Formula, System, Functional, Remark, Result
PSG with a cation fraction P/(P + Si) of 1/9 (model Si32P4O74), "one He atom, bottleneck of one cell, ring = 5 Si + 1 P + 6 O, d(bottleneck center–nearest atom) = 2.12 Å in the unperturbed host, guest–host d_min = 2.33 Å for He···O", r²SCAN+rVV10, not checked against measurements; the glass is a bond-switching model, "ETS − E_gas for permeation (TS: highest point of the easiest path through the glass, gas: free-gas reference state) 0.29 eV; Ea for diffusion (highest transition state on the easiest route through the glass vs. the most stable site) 0.34 eV; zero-point contribution to the permeation barrier 0.05 eV"
amorphous SiO2 structure of typical density obtained via bond-switching moves, "one Ne atom, at one cell's limiting aperture, a ring window of 7 Si and 7 O atoms, centered 2.39 Å from the closest atom of the undeformed glass, nearest contact Ne–O 2.49 Å", r²SCAN+rVV10, "this method missed its lab check on average over such films; the glass is a bond-switching model; the top is approximate, as no saddle converged", "ETS − E_gas for permeation (TS: highest point of the easiest path through the glass, gas: free-gas reference state) 0.10 eV; Ea for diffusion (highest transition state on the easiest route through the glass vs. the most stable site) 0.25 eV; zero-point contribution to the permeation barrier 0.02 eV"
amorphous organosilica (SiCOH) with a quarter of its siloxane linkages replaced by Si-CH2-Si (represented by Si32C16O48H32), "one Ar atom, at the bottleneck of one simulation cell, centered 1.65 Å from the nearest atom of the unperturbed glass, shortest guest–host contact Ar···H 2.33 Å", rev-vdW-DF2 on r²SCAN+rVV10 geometries, not checked against measurements; the glass is a bond-switching model, "ETS − E_gas for permeation (TS: highest point of the easiest path through the glass, gas: free-gas reference state) 0.37 eV; Ea for diffusion (highest transition state on the easiest route through the glass vs. the most stable site) 0.60 eV"
hydrogenated amorphous silicon carbon nitride (SiCN:H) with 39 at.% H (model composition Si36N22C28H54), "one H2O molecule, at the migration bottleneck of one glass model, centred 2.03 Å from the nearest atom before gas insertion, tightest contact 1.46 Å from guest H to host H", r²SCAN+rVV10, "not checked against measurements; the glass is a bond-switching model; for the intact gas, which may also react with the glass", "ETS − E_gas for permeation (TS: highest point of the easiest path through the glass, gas: free-gas reference state) -0.20 eV; Ea for diffusion (highest transition state on the easiest route through the glass vs. the most stable site) 0.41 eV; zero-point contribution to the permeation barrier 0.07 eV"
"a-C:H (36 at.% H, C96H54)", "one NO molecule, at the diffusion bottleneck of one model cell, within a ring of 21 carbon atoms, centred 1.29 Å from the nearest atom of the undistorted glass, with a closest contact of 2.07 Å between O and H", rev-vdW-DF2 on r²SCAN+rVV10 geometries, not checked against measurements; the glass is a bond-switching model; the search can miss sites where the gas takes an electron or reacts, "ETS − E_gas for permeation (TS: highest point of the easiest path through the glass, gas: free-gas reference state) 0.96 eV; Ea for diffusion (highest transition state on the easiest route through the glass vs. the most stable site) 1.38 eV"
hydrogenated amorphous silicon carbonitride (SiCN:H) with 21% H (modelled as Si46N32C26H28), one CO2 molecule, PBE0-D3(BJ) on r²SCAN+rVV10 geometries, "not checked against measurements; the glass is a bond-switching model; for the intact gas, which may also react with the glass; may be too low, as a cell with no path isn't counted; in some cells the gas reacts beyond the saddle", "median permeation barrier over 2 cells (highest point on the lowest-barrier path through the glass, relative to the free gas) 1.21 eV; activation energy for diffusion, from the most stable site to the top of the easiest path through the glass (median of 2 cells) 1.19 eV"
methyl-terminated OSG (SiCOH) with Me/Si = 1.0 (Si22C22O33H66 cell), "one CH4 molecule, at the migration bottleneck of one glass model, centred 2.01 Å from the nearest atom before gas insertion, tightest contact 2.11 Å from guest H to host H", r²SCAN on r²SCAN+rVV10 geometries, "not checked against measurements; the glass is a bond-switching model; what the saddle joins is unconfirmed; a lower path may be missing; the top is approximate, as no saddle converged", "ETS − E_gas for permeation (TS: highest point of the easiest path through the glass, gas: free-gas reference state) 0.28 eV; Ea for diffusion (highest transition state on the easiest route through the glass vs. the most stable site) 0.32 eV"
organosilicate glass (SiCOH) with CH3/Si = 1/3 (Si30C10O55H30 model), "one Ne atom, at the bottleneck of one simulation cell, centered 2.05 Å from the nearest atom of the unperturbed glass, shortest guest–host contact Ne···H 2.22 Å", PBE0-D3(BJ) on r²SCAN+rVV10 geometries, not checked against measurements; the glass is a bond-switching model, "ETS − E_gas for permeation (TS: highest point of the easiest path through the glass, gas: free-gas reference state) 0.02 eV; Ea for diffusion (highest transition state on the easiest route through the glass vs. the most stable site) 0.08 eV"
glassy Si4O5N2, one HCl molecule, r²SCAN on r²SCAN+rVV10 geometries, "not checked against measurements; a learned potential made the glass; for the intact gas, which may also react with the glass; in some cells a lower path may be missing, or the top is approximate, as no saddle converged", "median permeation barrier over 5 cells (highest point on the lowest-barrier path through the glass, relative to the free gas) 3.07 eV; activation energy for diffusion, from the most stable site to the top of the easiest path through the glass (median of 5 cells) 2.96 eV"
organosilicate glass (SiCOH) with two methyl groups to three Si (modelled as Si27C18O45H54), "one Cl2 molecule, at one cell's bottleneck, centred 1.81 Å from the nearest atom of the undisturbed glass, closest contact Cl to H 2.61 Å", PBE0-D3(BJ) on r²SCAN+rVV10 geometries, "not checked against measurements; the glass is a bond-switching model; for the intact gas, which may also react with the glass; a lower path may be missing; the top is approximate, as no saddle converged", "ETS − E_gas for permeation (TS: highest point of the easiest path through the glass, gas: free-gas reference state) 0.70 eV; Ea for diffusion (highest transition state on the easiest route through the glass vs. the most stable site) 0.95 eV"
H-free amorphous silicon oxycarbide with 9 at.% C (Si42C10O64 model), "one CO molecule, at one cell's limiting aperture, a ring window of 7 Si and 7 O atoms, centered 2.31 Å from the closest atom of the undeformed glass, nearest contact C–O 2.52 Å", PBE0-D3(BJ) on r²SCAN+rVV10 geometries, "not checked against measurements; the glass is a bond-switching model; for the intact gas, which may also react with the glass", "ETS − E_gas for permeation (TS: highest point of the easiest path through the glass, gas: free-gas reference state) 0.70 eV; Ea for diffusion (highest transition state on the easiest route through the glass vs. the most stable site) 1.06 eV"
sp²-bonded a-BN, "one Xe atom, at the bottleneck of one cell, in a ring of 9 B and 9 N atoms, centered 1.52 Å from the nearest atom of the unperturbed glass, shortest contact Xe–B 2.63 Å", r²SCAN on r²SCAN+rVV10 geometries, not checked against measurements; the glass is a bond-switching model; bonds of the glass change, "ETS − E_gas for permeation (TS: highest point of the easiest path through the glass, gas: free-gas reference state) 5.23 eV; Ea for diffusion (highest transition state on the easiest route through the glass vs. the most stable site) 4.89 eV"
non-crystalline SiO2 with 1 mol of OH per 6 mol of Si (simulation cell Si36O75H6), "one CO molecule, at one cell's limiting aperture, a ring window of 6 Si and 6 O atoms, centered 1.93 Å from the closest atom of the undeformed glass, nearest contact C–O 2.47 Å", r²SCAN on r²SCAN+rVV10 geometries, not checked against measurements; the glass is a bond-switching model, "ETS − E_gas for permeation (TS: highest point of the easiest path through the glass, gas: free-gas reference state) 1.60 eV; Ea for diffusion (highest transition state on the easiest route through the glass vs. the most stable site) 1.71 eV"
a-SiOCN containing 11 at.% H (Si40O40N18C10H14 cell), "one Xe atom, migration bottleneck in a single cell, within a ring of 11 Si, 2 C, 2 N and 7 O, nearest atom of the unperturbed glass 2.32 Å from the center, Xe–H the shortest contact at 2.56 Å", r²SCAN+rVV10, not checked against measurements; the glass is a bond-switching model, "ETS − E_gas for permeation (TS: highest point of the easiest path through the glass, gas: free-gas reference state) 1.07 eV; Ea for diffusion (highest transition state on the easiest route through the glass vs. the most stable site) 1.47 eV; zero-point contribution to the permeation barrier 0.01 eV"
glassy Si3N4, "one Kr atom, at the bottleneck of one cell, in a ring of 5 Si and 5 N atoms, centered 1.85 Å from the nearest atom of the unperturbed glass, shortest contact Kr–Si 2.23 Å", rev-vdW-DF2 on r²SCAN+rVV10 geometries, not checked against measurements; a learned potential made the glass; bonds of the glass change; a lower path may be missing, "ETS − E_gas for permeation (TS: highest point of the easiest path through the glass, gas: free-gas reference state) 10.33 eV; Ea for diffusion (highest transition state on the easiest route through the glass vs. the most stable site) 6.83 eV"
glassy ZrO2, "one Kr atom, at one cell's limiting aperture, a ring window of 5 Zr and 5 O atoms, centered 1.12 Å from the closest atom of the undeformed glass, nearest contact Kr–O 2.48 Å", r²SCAN on r²SCAN+rVV10 geometries, "not checked against measurements; a learned potential made the glass; bonds of the glass change; one of the path's saddles is unconfirmed, so the barrier may be too low; a lower path may be missing", "ETS − E_gas for permeation (TS: highest point of the easiest path through the glass, gas: free-gas reference state) 6.28 eV; Ea for diffusion (highest transition state on the easiest route through the glass vs. the most stable site) 4.25 eV"